1. hexagonal WReSe4 (P-6m2): MS2 density of states within about 0.2 eV of the Fermi energy 0.566 states/eV per atom, spin polarization P close to the Fermi level 3.17 %, highest spin moment of any atom 0.103 μ_B
2. orthorhombic TiW2TaSi4 (Pmm2): DFT (PBE) density of states within about 0.2 eV of the Fermi energy 0.446 states/eV per atom